DFT results

rSCAN predicts that GaAl6Sb3As4 in C2/m, monoclinic (remark: doubtful: it includes the strain energy of another functional's geometry) has a heat of formation of -0.1 eV per atom.